DFT results

With HSE06 ΔSCF, we obtain for the mean line of the regular As atoms inside the GaAs in a stack of In0.5Ga0.5P coherently grown on (001)-oriented GaAs (remark: one small model of the interface; the alloy is an ordered stand-in) an As 3d binding energy measured from the GaAs valence-band maximum minus that of gaseous AsH3 measured from the vacuum level of -8.40 eV.

Calculations on solid Ti(C14H25N2)2(NMe2)2 (C14H25N2 has SMILES CC(=NC1CCCCC1)[N-]C1CCCCC1) (crystal type: molecular, space group: P21, formula units per primitive cell: 2) with rev-vdW-DF2 (remark: this method missed its lab check on differences between like compounds; this functional's sublimation energies depend on the pseudopotentials) yield an electronic sublimation energy (no vibrational corrections) of 173.2 kJ mol⁻¹, an enthalpy of sublimation at 298 K, estimated as the static sublimation energy minus 2RT of 168.2 kJ mol⁻¹, a cohesive energy of the crystal relative to unrelaxed molecules of 182.0 kJ mol⁻¹ and a monomer relaxation energy E(optimized) − E(crystal geometry) of -8.8 kJ mol⁻¹.

With HSE06, we obtain for B on C's site in 3C-SiC (space group F-43m) (3C polytype, charge 0, spin 1/2, about C1 symmetry, nucleus: C with 4 Si at 1.88 to 1.90 Å, 3.14 Å from the atom with the most spin) an isotropic HFCC for ¹³C of 10.1 MHz, a dipolar ¹³C hyperfine coupling constant T (A∥ = a_iso + 2T) of 5.72 MHz, an atomic spin population (Voronoi partitioning) of 0.051 electrons, a s-projected spin magnetization within the atom's PAW sphere of 0.002 electrons and a p contribution to the site's PAW-sphere spin magnetisation of 0.030 electrons.

With harmonic transition-state theory on RPBE//rev-vdW-DF2, we obtain for the elementary step SiBrCl3* + * → SiBrCl2* + Cl* on TaSi2(10-12) with Si termination (remark: the reactant is unbound in this method, so this means little) a log₁₀ of the forward rate constant kf (s⁻¹) at 200 °C of 4.5, a log₁₀ of the forward rate constant kf (s⁻¹) at 300 °C of 5.9 and a log₁₀ of the forward rate constant kf (s⁻¹) at 400 °C of 6.8.

Calculations on the reaction butanal → C4H7O* + H* (by C-H scission) on TiN(111) ending in a complete oxygen layer at the would-be nitrogen sites, with every third O atom bonded to H (in-plane cell area 0.93 nm²) with r2SCAN+rVV10 (remark: this method missed its lab check on barriers; a lower path may exist) yield an activation energy Ea referenced to the adsorbed state of 3.55 eV and an ETS relative to the separated reactants of 2.76 eV.

With HSE06, we obtain for F on N's site next to a vacancy of Ga in wurtzite GaN (space group P63mc) (charge 0, spin 1/2, about C1 symmetry, nucleus: Ga with 4 N at 1.93 to 1.95 Å, 1.93 Å from the atom with the most spin) a ⁶⁹Ga quadrupole coupling constant of 8.47 MHz, an asymmetry parameter η of 0.62, an atomic spin population (Voronoi partitioning) of -0.002 electrons, a s-projected spin magnetization within the atom's PAW sphere of -0.005 electrons, a p contribution to the site's PAW-sphere spin magnetisation of -0.010 electrons and an atomic d spin population ρd (PAW sphere) of 0.010 electrons.

With r2SCAN, we obtain for monoclinic (P21/c) Hf0.5Zr0.5O2 with Ca on 6.25% of the cation sites and W on 6.25% of the cation sites (stress-free, one quasi-random Hf14Zr14Ca2W2O64 cell) (remark: not checked against measurements) an energy relative to the polar orthorhombic Pca2_1 phase of -43.1 meV per formula unit.

Calculations on a step running parallel to [010] on Al-terminated (100) terraces of nickel monoaluminide (space group Pm-3m) (stepped (401) surface, terraces 11.4 Å across, non-reconstructed one-layer step, edge termination of second-lowest PBEsol formation energy with chemical potentials halfway between their limits, most undercoordinated atom Al (6 neighbors), Al-enriched by 0.5 atoms per repeat length compared with bulk and terraces) with LDA on rescaled PBEsol geometries (remark: such dipoles came out smaller than the few measured ones) yield a step dipole per period along the edge (positive values lower the work function) of -0.083 D.

Calculations on the etch step (*N)2(*NH)Si(NH2) + HF(g) + NH3(g) → (*N)2SiF(NH2)···*NH2 + NH3(g) (HF adding across the Si-N back bond (to *NH), with NH3 as the proton's relay) on β-Si3N4(0001) with 6.0 NH2 and 6.0 NH per nm² (1.50 nm² cell) with transition-state theory on RPBE//r2SCAN+rVV10 (remark: r2SCAN+rVV10 missed its lab check on barriers; a lower path may exist) yield a log10 of the first-order rate constant in s⁻¹ for reaction of the adsorbed reactant at 25 °C of -17.8, a log10 of the first-order rate constant in s⁻¹ for reaction of the adsorbed reactant at 250 °C of -5.3 and a log10 of the first-order rate constant in s⁻¹ for reaction of the adsorbed reactant at 600 °C of 1.3.

With r2SCAN+rVV10, we obtain for the reaction Si-H* + SiH3Me → Si-SiH2Me* + H2 (SiH3Me = methylsilane) on H-terminated Si(100)-(2×1), one H per surface dimer atom (in-plane cell area 1.18 nm²) a length of the new Si-Si bond in the product of 2.35 Å.

Calculations on MoPt (space group Pmma) ((011) top surface, current in that plane and perpendicular to [100], single crystal with fully diffuse surfaces) with r2SCAN + a Boltzmann size-effect model (remark: not checked against measurements; its bulk resistivity comes from a calculation that missed its lab check) yield a thin-film resistivity at 295 K and 5 nm thickness of 49.4 micro-ohm cm, a thin-film resistivity at 295 K and 10 nm thickness of 38.9 micro-ohm cm and a thin-film resistivity at 295 K and 20 nm thickness of 33.4 micro-ohm cm.

With B2GP-PLYP-D3(BJ)//ωB97X-D3(BJ), we obtain for the gas-phase dissociative ionization e⁻ + Rh(Me-amd)(cod) → Rh(Me-amd) + cod⁺ + 2 e⁻ (Me-amd: N,N'-dimethylacetamidinato, cod: 1,5-cyclooctadiene) (remark: not checked against measurements; a ground state's spin is unsure; spin-contaminated) a thermodynamic energy threshold E_thr at 0 K of 12.81 eV.

With HSE06 on r2SCAN geometries, we obtain for an O atom (bonded to 2 In, 1 Ga and 1 Zn; 3.48 Å from the defect) at an O vacancy (charge +2; the missing O was bonded to 1 In, 1 Ga and 2 Zn; nearest metals Zn at 1.9 Å, Ga at 2.0 Å, In at 2.0 Å, Zn at 2.7 Å and Zn at 3.7 Å) in amorphous In-Ga-Zn-O (In:Ga:Zn = 2:1:1) (remark: such values missed their lab check; a learned potential made the glass; includes a lasting rearrangement of the glass) a C_Q(¹⁷O) of -2.21 MHz.

With LDA, we obtain for wurtzite-structure AlN with 8.33% of its cation sites occupied by Lu ((0001) film, -2% biaxial strain, one Al44Lu4N48 SQS, single-domain) (remark: the same calculation in r2SCAN+rVV10 missed its lab check) a d33,f (clamped film, out-of-plane) of 3.74 pm/V.

With HSE06, we obtain for a Ga atom (bonded to 3 As at 2.38 to 2.44 Å; 3.2 Å from the defect's centre; 3.9 Å into the In0.5Ga0.5As from the interface) at an As vacancy (charge +1; 1.9 Å into the In0.5Ga0.5As from the interface) in a stack of Al2O3 on the cation-terminated In0.5Ga0.5As(001) surface (remark: one small model of the interface; the alloy is an ordered stand-in) a Ga IAO charge (ground state) of 0.24 e.

With LAK on r2SCAN geometries, we obtain for an O atom (neighbours Ga at 1.84 Å (which has 4 O), Ga at 1.96 Å (5 O), In at 2.11 Å (5 O); 2.43 Å from the defect) at an O vacancy (charge +2; the missing O was bonded to 1 In, 1 Ga and 1 Zn; nearest metals In at 2.5 Å, Zn at 2.7 Å, Ga at 2.8 Å, Zn at 3.0 Å and In at 3.1 Å) in InGaZnO4 (amorphous, low density, 5.24 g/cm³) (remark: such values missed their lab check; a learned potential made the glass) a C_Q(¹⁷O) of 2.65 MHz and an electric field gradient asymmetry parameter of 0.15.

With rev-vdW-DF2, we obtain for Ru(EtCp)2 adsorbed on Ru(0001), with a quarter layer of O in hcp hollows (2×2) (undissociated, 0.99 molecules/nm²) a shortest interfacial C-Ru bond, adsorbate C to substrate Ru of 2.41 Å.

Calculations on H2 adsorbed on a full inhibitor layer of (dimethylamino)trimethylsilane (bound by SiMe3(NMe2) + H* → SiC3H9* + C2H7N; 3.9 per nm²) on amorphous Ta2O5 with 4.7 OH/nm² (cell footprint 1.27 nm², gas pressure set to 10 Pa) with transition-state theory on HSE06-D3(BJ)//r2SCAN+rVV10 (remark: r2SCAN+rVV10 missed its lab check on layers' densities and losses; one patch of a glass that a learned potential made; the slab has a lower form) yield a log10 θ_mol,eq (fractional, non-reactive) at 250 °C of -7.1.

Calculations on the first intermediate in the aqueous cleavage of the Si-O bond of Si(OH)3-OGa(OH)2(H2O) (a cluster model of a silicate of Ga) by HF (3 further explicit waters, etchant at 1 mol/L, associative path; at this point: adduct) with ωB97M-V/SMD//B3LYP-D4 yield a Wiberg bond index of the Si–O bond to the leaving group of 0.75, an intrinsic atomic orbital (IAO) charge on the Si center of 1.89 e, an IAO-derived partial atomic charge on the O being displaced of -1.03 e and a WBI of the newly formed Si–F bond of 0.37.

With r2SCAN ΔSCF on r2SCAN+rVV10 geometries, we obtain for an N atom (bonded to H, C and N; donating an H bond to O) of intact adsorbed 1,2,4-triazole on amorphous Al2O3 with 7.2 OH groups/nm² (at a coverage of 0.90/nm²) (remark: not checked against measurements; one small patch, and a learned potential made the glass; the surface is metastable, as it has a lower form) a core-level N 1s binding-energy shift (relative to N bonded to H, C and N in gaseous triazole) of -0.64 eV, an initial-state part of the N 1s shift (relative to N bonded to H, C and N in gaseous triazole) of 0.47 eV and a final-state (screening) part of the N 1s shift (relative to N bonded to H, C and N in gaseous triazole) of -1.11 eV.

Calculations on the sublimation 1/2 Al2(C6H12NO)2(Me)4(s) → AlC8H18NO(g) (C6H12NO has SMILES CC([O-])=NC(C)(C)C) (molecular crystal, space group C2) with rev-vdW-DF2 (remark: this method missed its lab check on differences between like compounds; this functional's sublimation energies depend on the pseudopotentials) yield an electronic sublimation energy (no vibrational corrections) of 101.4 kJ mol⁻¹ and a ΔH_subl at T = 298 K of 96.4 kJ mol⁻¹.

Calculations on B_C at a C dangling-bond site backed by three Si atoms near the SiO2/4H-SiC{0001} interface (0.9 Å from the SiO2/4H-SiC(000-1) C-face interface (interface 2), on the 4H-SiC side) with HISS (remark: one site in one model; the same calculation in HSE06 missed its lab check) yield a thermodynamic transition level ε(+1/0) relative to the 4H-SiC valence band maximum of 0.07 eV and a thermodynamic transition level ε(0/-1) relative to the 4H-SiC valence band maximum of 2.69 eV.

Calculations on an O atom (of a hydroxyl; neighbours Zn at 2.02 Å (which has 4 O), In at 2.12 Å (5 O); H at 0.978 Å; 0.98 Å from the defect) at interstitial H (charge +1; as a hydroxyl; nearest metals Zn at 2.4 Å, In at 2.4 Å, Zn at 2.6 Å, Ga at 2.7 Å and Zn at 2.9 Å) in amorphous In-Ga-Zn-O (In:Ga:Zn = 2:2:1) with r2SCAN (remark: such values missed their lab check; a learned potential made the glass) yield a C_Q(¹⁷O) of 6.68 MHz and an electric field gradient asymmetry parameter of 0.55.

Calculations on CCHCHCHCO* → CCHCHCHC* + O* on Rh(111) precovered with 7.9 O/nm² (slab cell with a surface area of 1.01 nm²) with harmonic transition-state theory on rev-vdW-DF2 (remark: this method missed its lab check on clean surfaces' barriers; the layer rearranges into a higher form than its reference, and a lower one may exist; the barrier may be too high, as the path starts above the reactants' lowest state; the search may have missed a lower arrangement of the layer) yield a log₁₀ of the forward rate constant kf (s⁻¹) at 200 °C of -8.2, a log₁₀ of the forward rate constant kf (s⁻¹) at 300 °C of -4.4, a log₁₀ of the forward rate constant kf (s⁻¹) at 400 °C of -1.8 and a log10 of the reverse reaction rate per site in s⁻¹ at unit coverages and 300 °C of 1.7.